DFT results

free-standing (011) slab of polar orthorhombic (Pca21) ZrO₂ with 8 cation layers, P ∥ c, 1 NH₃(ads) per face, 38 Å² cell by LDA on r²SCAN+rVV10 geometries (remark: not checked against measurements; includes the effect of the field from its faces' net charge; the bare film is only metastable; it may have no barrier to the lower form; only metastable) -> adsorption energy per NH₃ relative to the bare film (negative if favorable) -1.445 eV